First-principles data

Task: estimate the r2SCAN+U result for MoNdBa2O6 in P-1, triclinic.
Answer: electrons per atom (filled shells, O 2p) 5.0 and band centre from the valence band top (filled shells, O 2p) -3.29 eV

Task: estimate the r²SCAN result for Pd6NiCo2 in C2/m, monoclinic.
Answer: electrons per atom (filled shells, Co 3d) 7.5, band centre from the Fermi level (filled shells, Co 3d) -2.98 eV, electrons per atom (filled shells, Ni 3d) 8.7, band centre from the Fermi level (filled shells, Ni 3d) -2.16 eV, electrons per atom (filled shells, Pd 4d) 9.3 and band centre from the Fermi level (filled shells, Pd 4d) -2.96 eV

Task: estimate the r2SCAN+rVV10 result for C7H3NO4Zn in Pna21, orthorhombic.
Answer: electrons per atom (filled shells, Zn 3d) 10, band centre from the valence band top (filled shells, Zn 3d) -4.10 eV, electrons per atom (filled shells, C 2p) 2.5, band centre from the valence band top (filled shells, C 2p) -5.27 eV, electrons per atom (filled shells, O 2p) 4.8 and band centre from the valence band top (filled shells, O 2p) -3.17 eV

Task: estimate the r2SCAN+rVV10 result for KTcCl5 in P-1.
Answer: electrons per atom (filled shells, K 3p) 6.0, band centre from the valence band top (filled shells, K 3p) -12.17 eV, electrons per atom (filled shells, Tc 4d) 5.1, band centre from the valence band top (filled shells, Tc 4d) -3.07 eV, electrons per atom (filled shells, Cl 3p) 5.4 and band centre from the valence band top (filled shells, Cl 3p) -2.43 eV

Q: What does r2SCAN+rVV10 give for rock-salt LaSb in Fm-3m?
A: The electrons per atom (filled shells, La 5d) is 1.9, the electrons per atom (filled shells, La 4f) is 0.2, the band centre from the Fermi level (filled shells, La 4f) is -1.14 eV, the electrons per atom (filled shells, Sb 5s) is 1.5, the band centre from the Fermi level (filled shells, Sb 5s) is -8.43 eV and the electrons per atom (filled shells, Sb 5p) is 3.8.

Q: What does r²SCAN give for BaAlSn3 in Cmcm?
A: The electrons per atom (filled shells, Ba 5p) is 6.0, the band centre from the Fermi level (filled shells, Ba 5p) is -14.39 eV, the electrons per atom (filled shells, Al 3p) is 2.3, the band centre from the Fermi level (filled shells, Al 3p) is -3.75 eV, the electrons per atom (filled shells, Sn 5s) is 1.5 and the band centre from the Fermi level (filled shells, Sn 5s) is -7.23 eV.

Q: What does r2SCAN+rVV10 give for SrTeSe2 in Pm, monoclinic?
A: The electrons per atom (filled shells, Te 5s) is 1.9, the band centre from the valence band top (filled shells, Te 5s) is -11.06 eV, the electrons per atom (filled shells, Te 5p) is 3.8, the band centre from the valence band top (filled shells, Te 5p) is -3.04 eV, the electrons per atom (filled shells, Se 4p) is 4.8 and the band centre from the valence band top (filled shells, Se 4p) is -2.49 eV.

Task: estimate the r²SCAN result for Rb3CmV2O8 in P-3m1.
Answer: electrons per atom (filled shells, Rb 4p) 6.0, band centre from the valence band top (filled shells, Rb 4p) -9.54 eV, electrons per atom (filled shells, Cm 6d) 1.2, band centre from the valence band top (filled shells, Cm 6d) -3.23 eV, electrons per atom (filled shells, Cm 5f) 7.1 and band centre from the valence band top (filled shells, Cm 5f) -0.67 eV

Task: estimate the r²SCAN result for Ni4TiAs2 in P42/mnm, tetragonal.
Answer: electrons per atom (filled shells, As 4p) 3.9 and band centre from the Fermi level (filled shells, As 4p) -5.28 eV

Task: estimate the r²SCAN result for SnGaNi2La in P4/nmm, tetragonal.
Answer: electrons per atom (filled shells, Sn 5p) 3.0 and band centre from the Fermi level (filled shells, Sn 5p) -2.78 eV

Task: estimate the r²SCAN result for Eu2VO7C in P-1, triclinic.
Answer: electrons per atom (filled shells, C 2p) 1.4, band centre from the Fermi level (filled shells, C 2p) -7.63 eV, electrons per atom (filled shells, O 2p) 4.7 and band centre from the Fermi level (filled shells, O 2p) -4.56 eV

Q: What does r²SCAN give for TaTiLa2N5 in Cmc21, orthorhombic?
A: The electrons per atom (filled shells, La 5d) is 1.4, the band centre from the valence band top (filled shells, La 5d) is -2.62 eV, the electrons per atom (filled shells, La 4f) is 0.2, the band centre from the valence band top (filled shells, La 4f) is -1.67 eV, the electrons per atom (filled shells, Ti 3d) is 2.2 and the band centre from the valence band top (filled shells, Ti 3d) is -2.74 eV.

Task: estimate the r²SCAN result for KNa3MoO5 in C2/m.
Answer: electrons per atom (filled shells, K 3p) 6.0, band centre from the valence band top (filled shells, K 3p) -11.88 eV, electrons per atom (filled shells, Mo 4d) 3.4, band centre from the valence band top (filled shells, Mo 4d) -3.82 eV, electrons per atom (filled shells, O 2p) 5.0 and band centre from the valence band top (filled shells, O 2p) -1.76 eV

Q: What does r²SCAN give for CrCmOS2 in C2/m, monoclinic?
A: The electrons per atom (filled shells, Cr 3d) is 4.4, the band centre from the valence band top (filled shells, Cr 3d) is -2.49 eV, the electrons per atom (filled shells, Cm 6d) is 1.3, the band centre from the valence band top (filled shells, Cm 6d) is -3.90 eV, the electrons per atom (filled shells, Cm 5f) is 7.1 and the band centre from the valence band top (filled shells, Cm 5f) is -2.52 eV.

Task: estimate the r²SCAN result for PtFe5 in Cmmm, orthorhombic.
Answer: electrons per atom (filled shells, Fe 3d) 6.7, band centre from the Fermi level (filled shells, Fe 3d) -2.78 eV, electrons per atom (filled shells, Pt 5d) 9.0 and band centre from the Fermi level (filled shells, Pt 5d) -4.48 eV

Q: What does r²SCAN give for Cu4Er3Ge4 in Immm, orthorhombic?
A: The electrons per atom (filled shells, Er 5d) is 2.3, the band centre from the Fermi level (filled shells, Er 5d) is -2.90 eV, the electrons per atom (filled shells, Cu 3d) is 9.7, the band centre from the Fermi level (filled shells, Cu 3d) is -3.40 eV, the electrons per atom (filled shells, Ge 4s) is 1.4 and the band centre from the Fermi level (filled shells, Ge 4s) is -9.10 eV.

Task: estimate the r2SCAN+rVV10 result for Tl8Br4Cl3F in C2/m, monoclinic.
Answer: electrons per atom (filled shells, Tl 6s) 1.9, band centre from the valence band top (filled shells, Tl 6s) -3.97 eV, electrons per atom (filled shells, Tl 6p) 0.6, band centre from the valence band top (filled shells, Tl 6p) -2.96 eV, electrons per atom (filled shells, Br 4p) 5.4 and band centre from the valence band top (filled shells, Br 4p) -2.12 eV

Task: estimate the r²SCAN result for PtIn3 in Pnma.
Answer: electrons per atom (filled shells, Pt 5d) 9.0, band centre from the Fermi level (filled shells, Pt 5d) -3.89 eV, electrons per atom (filled shells, In 5s) 1.1, band centre from the Fermi level (filled shells, In 5s) -5.72 eV, electrons per atom (filled shells, In 5p) 1.9 and band centre from the Fermi level (filled shells, In 5p) -3.98 eV

Task: estimate the r2SCAN+rVV10 result for TiPbO3 in C2/m, monoclinic.
Answer: electrons per atom (filled shells, Pb 6s) 1.8, band centre from the valence band top (filled shells, Pb 6s) -5.60 eV, electrons per atom (filled shells, Pb 6p) 0.9, band centre from the valence band top (filled shells, Pb 6p) -3.10 eV, electrons per atom (filled shells, Ti 3d) 2.0 and band centre from the valence band top (filled shells, Ti 3d) -3.23 eV

Task: estimate the r²SCAN result for Zn6IrRu in Pmm2, orthorhombic.
Answer: electrons per atom (filled shells, Ru 4d) 8.1, band centre from the Fermi level (filled shells, Ru 4d) -1.98 eV, electrons per atom (filled shells, Ir 5d) 8.6, band centre from the Fermi level (filled shells, Ir 5d) -2.76 eV, electrons per atom (filled shells, Zn 3d) 10 and band centre from the Fermi level (filled shells, Zn 3d) -7.58 eV

Task: estimate the r²SCAN result for La3RhAg in Cmcm.
Answer: electrons per atom (filled shells, La 5d) 2.2, band centre from the Fermi level (filled shells, La 5d) -1.65 eV, electrons per atom (filled shells, La 4f) 0.2, band centre from the Fermi level (filled shells, La 4f) -1.82 eV, electrons per atom (filled shells, Rh 4d) 8.2 and band centre from the Fermi level (filled shells, Rh 4d) -2.85 eV

Q: What does r²SCAN give for GaFeMnTa in F-43m, cubic?
A: The electrons per atom (filled shells, Ta 5d) is 4.2, the band centre from the Fermi level (filled shells, Ta 5d) is -2.70 eV, the electrons per atom (filled shells, Mn 3d) is 5.7, the band centre from the Fermi level (filled shells, Mn 3d) is -2.98 eV, the electrons per atom (filled shells, Fe 3d) is 6.7 and the band centre from the Fermi level (filled shells, Fe 3d) is -2.70 eV.

Task: estimate the r²SCAN result for In3ZnBa2 in Cm, monoclinic.
Answer: electrons per atom (filled shells, Ba 5p) 6.0, band centre from the Fermi level (filled shells, Ba 5p) -13.87 eV, electrons per atom (filled shells, Zn 3d) 10, band centre from the Fermi level (filled shells, Zn 3d) -7.03 eV, electrons per atom (filled shells, In 5s) 1.4 and band centre from the Fermi level (filled shells, In 5s) -5.23 eV

Q: What does r²SCAN give for La3Ir in Pnma?
A: The electrons per atom (filled shells, La 5d) is 2.2, the band centre from the Fermi level (filled shells, La 5d) is -1.59 eV, the electrons per atom (filled shells, La 4f) is 0.2, the band centre from the Fermi level (filled shells, La 4f) is -1.74 eV, the electrons per atom (filled shells, Ir 5d) is 7.9 and the band centre from the Fermi level (filled shells, Ir 5d) is -2.72 eV.

Task: estimate the r²SCAN result for Y3Ru2Ge2 in Pbcm.
Answer: electrons per atom (filled shells, Ge 4p) 3.0 and band centre from the Fermi level (filled shells, Ge 4p) -2.85 eV

Q: What does r2SCAN+rVV10 give for C14H15NO in P-1, triclinic?
A: The electrons per atom (filled shells, N 2p) is 3.6 and the band centre from the valence band top (filled shells, N 2p) is -5.30 eV.

Q: What does r2SCAN+U give for CoTlFr2F6 in Immm, orthorhombic?
A: The electrons per atom (filled shells, Tl 6s) is 1.8, the band centre from the valence band top (filled shells, Tl 6s) is -2.27 eV, the electrons per atom (filled shells, Tl 6p) is 0.5, the band centre from the valence band top (filled shells, Tl 6p) is -4.12 eV, the electrons per atom (filled shells, Co 3d) is 6.6 and the band centre from the valence band top (filled shells, Co 3d) is -5.01 eV.

Task: estimate the r2SCAN+rVV10 result for Gd4Sb3 in I-43d, cubic.
Answer: electrons per atom (filled shells, Sb 5p) 3.7 and band centre from the Fermi level (filled shells, Sb 5p) -2.89 eV

Task: estimate the r²SCAN result for SnZnY in P63/mmc, hexagonal.
Answer: electrons per atom (filled shells, Sn 5p) 3.5 and band centre from the Fermi level (filled shells, Sn 5p) -2.69 eV

Q: What does r2SCAN+U give for VPdF6 in P-1, triclinic?
A: The electrons per atom (filled shells, Pd 4d) is 8.2, the band centre from the valence band top (filled shells, Pd 4d) is -1.95 eV, the electrons per atom (filled shells, V 3d) is 2.7, the band centre from the valence band top (filled shells, V 3d) is -4.05 eV, the electrons per atom (filled shells, F 2p) is 5.5 and the band centre from the valence band top (filled shells, F 2p) is -4.33 eV.

Q: What does r²SCAN give for Zn2IrCa in Cmcm, orthorhombic?
A: The electrons per atom (filled shells, Ir 5d) is 8.8, the band centre from the Fermi level (filled shells, Ir 5d) is -2.25 eV, the electrons per atom (filled shells, Zn 3d) is 10 and the band centre from the Fermi level (filled shells, Zn 3d) is -7.21 eV.

Q: What does r²SCAN give for Fe2CeSi2 in I4/mmm, tetragonal?
A: The electrons per atom (filled shells, Ce 5d) is 2.6, the band centre from the Fermi level (filled shells, Ce 5d) is -2.75 eV, the electrons per atom (filled shells, Ce 4f) is 1.0, the band centre from the Fermi level (filled shells, Ce 4f) is -0.44 eV, the electrons per atom (filled shells, Fe 3d) is 6.7 and the band centre from the Fermi level (filled shells, Fe 3d) is -2.72 eV.